First-principles data

According to MACE-MPA-0 (machine-learned potential), Mo₂HfC₂ (space group R3̄m) has a bulk elastic modulus of 260 GPa.

According to DFT-PBEsol, CoAg2Sn4 (space group C2/m) (on the lattice of PdAg2Sn4) has a bulk elastic modulus of 61 GPa.